We ran PET-OMAD-S (machine-learned potential) on W2TeO9 [P4/mmm, tetragonal] (under biaxial strain of -1% in the (001) plane) and found that its energy relative to the unstrained cell is 5.134 meV/atom and its mean in-plane stress, positive in tension is -6.000 GPa.

We ran GFN1-xTB (tight binding) on spinel ZnGa2O4 [Fd-3m] (+2% uniaxial strain along [111]) and found that its energy relative to the unstrained cell is 1.780 meV/atom and its uniaxial stress, positive in tension is 2.485 GPa.

When BaSr2Ti3O9 [P-3m1] (+1% biaxial strain in the (11-20) plane) is calculated with SevenNet-0 (machine-learned potential), the energy relative to the unstrained cell is 2.511 meV/atom and the mean in-plane stress, positive in tension is 3.172 GPa.

We ran SevenNet-l3i5 (machine-learned potential) on a free-standing 2D crystal of MoS2 (in-plane εxx = εyy = +0.8%) and found that its energy relative to the unstrained cell is 1.881 meV/atom and its mean in-plane stress, positive in tension is 1.260 N/m.

We ran EAM (force field) on Fe4Pt5Ni7 [P-4m2] (+1.5% shear strain between [100] and [001]) and found that its energy relative to the unstrained cell is 0.758 meV/atom and its shear stress is 1.361 GPa.

We ran SevenNet-0 (machine-learned potential) on a free-standing 2D crystal of Mo3S4Se2 (in-plane εxx = εyy = -0.5%) and found that its energy relative to the unstrained cell is 0.734 meV/atom and its mean in-plane stress, positive in tension is -0.788 N/m.

We ran PET-OMAD-S (machine-learned potential) on SiGe5N8 [Pm, monoclinic] (uniaxially strained by -0.75% along [001]) and found that its energy relative to the unstrained cell is 0.493 meV/atom and its uniaxial stress, positive in tension is -1.680 GPa.

We ran PET-OMAD-S (machine-learned potential) on δ′-NbN [P63/mmc] (-2% biaxial strain in the (11-20) plane) and found that its energy relative to the unstrained cell is 14.60 meV/atom and its mean in-plane stress, positive in tension is -11.37 GPa.

When Ga2PSb [R3m, rhombohedral] (under biaxial strain of -1% in the (0001) plane) is calculated with PET-MAD-S 1.6 (machine-learned potential), the energy relative to the unstrained cell is 1.966 meV/atom and the mean in-plane stress, positive in tension is -1.317 GPa.

We ran PET-OMat-S (machine-learned potential) on Ta3CN2 [Amm2, orthorhombic] (uniaxially strained by +0.8% along [100]) and found that its energy relative to the unstrained cell is 1.348 meV/atom and its uniaxial stress, positive in tension is 4.535 GPa.

We ran MACE-MPA-0 (machine-learned potential) on Ti4VCN4 [Immm] (+1.6% biaxial strain in the (001) plane) and found that its energy relative to the unstrained cell is 8.427 meV/atom and its mean in-plane stress, positive in tension is 8.729 GPa.

When KScO2 [R-3m, rhombohedral] (uniaxially strained by +3% along [1-100]) is calculated with PET-MAD-S 1.6 (machine-learned potential), the energy relative to the unstrained cell is 7.519 meV/atom and the uniaxial stress, positive in tension is 5.749 GPa.